DFT results

DFT-r2SCAN gives Sc6AgGa3 (P21/m) a states at the Fermi level per eV per atom of its element (Sc 3d) of 0.92, a states at the Fermi level per eV per atom of its element (Ag 4d) of 0.088, a states at the Fermi level per eV per atom of its element (Ga 4s) of 0.017 and a states at the Fermi level per eV per atom of its element (Ga 4p) of 0.25.
DFT-r2SCAN predicts that CaCo2SiC (Cmcm) has a states at the Fermi level per eV per atom of its element (Ca 3d) of 0.23, a states at the Fermi level per eV per atom of its element (Co 3d) of 0.65, a states at the Fermi level per eV per atom of its element (Si 3p) of 0.20 and a states at the Fermi level per eV per atom of its element (C 2p) of 0.27.
DFT-r2SCAN predicts that MnTi2S4 (R3m) has a states at the Fermi level per eV per atom of its element (Mn 3d) of 0.060, a states at the Fermi level per eV per atom of its element (Ti 3d) of 0.80 and a states at the Fermi level per eV per atom of its element (S 3p) of 0.038.
DFT-r2SCAN predicts that CaAu6In5 (C2/m) has a states at the Fermi level per eV per atom of its element (Ca 3d) of 0.33, a states at the Fermi level per eV per atom of its element (Au 5d) of 0.073, a states at the Fermi level per eV per atom of its element (In 5s) of 0.12 and a states at the Fermi level per eV per atom of its element (In 5p) of 0.47.
DFT-r2SCAN predicts that rhombohedral Ti3NbC2 (R-3m) has a states at the Fermi level per eV per atom of its element (Ti 3d) of 1.05, a states at the Fermi level per eV per atom of its element (Nb 4d) of 0.75 and a states at the Fermi level per eV per atom of its element (C 2p) of 0.091.
DFT-r2SCAN predicts that Nb3VSe6 (P6322) has a states at the Fermi level per eV per atom of its element (Nb 4d) of 0.084, a states at the Fermi level per eV per atom of its element (V 3d) of 0.29 and a states at the Fermi level per eV per atom of its element (Se 4p) of 0.025.
DFT-r2SCAN gives La4RuSi (C2/c) a states at the Fermi level per eV per atom of its element (La 5d) of 0.70, a states at the Fermi level per eV per atom of its element (La 4f) of 0.068, a states at the Fermi level per eV per atom of its element (Ru 4d) of 0.30 and a states at the Fermi level per eV per atom of its element (Si 3p) of 0.20.
r2SCAN+rVV10 predicts that hexagonal NaYbSe2 (P6_3/mmc) has a states at the Fermi level per eV per atom of its element (Yb 5d) of 0.030, a states at the Fermi level per eV per atom of its element (Yb 4f) of 1.89 and a states at the Fermi level per eV per atom of its element (Se 4p) of 0.36.
DFT-r2SCAN gives monoclinic Pd8Ga2P (C2/m) a states at the Fermi level per eV per atom of its element (Pd 4d) of 0.22, a states at the Fermi level per eV per atom of its element (Ga 4s) of 0.053, a states at the Fermi level per eV per atom of its element (Ga 4p) of 0.28 and a states at the Fermi level per eV per atom of its element (P 3p) of 0.36.
DFT-r2SCAN gives tetragonal Sc5ZrPt4 (P4/mmm) a states at the Fermi level per eV per atom of its element (Sc 3d) of 0.55, a states at the Fermi level per eV per atom of its element (Zr 4d) of 1.19 and a states at the Fermi level per eV per atom of its element (Pt 5d) of 0.21.
r2SCAN+rVV10 predicts that rhombohedral Hf2PS2 (R-3m) has a states at the Fermi level per eV per atom of its element (Hf 5d) of 0.46, a states at the Fermi level per eV per atom of its element (P 3p) of 0.073 and a states at the Fermi level per eV per atom of its element (S 3p) of 0.13.
DFT-r2SCAN predicts that Cu3Au4Ga (Pmma) has a states at the Fermi level per eV per atom of its element (Cu 3d) of 0.098, a states at the Fermi level per eV per atom of its element (Au 5d) of 0.088, a states at the Fermi level per eV per atom of its element (Ga 4s) of 0.13 and a states at the Fermi level per eV per atom of its element (Ga 4p) of 0.40.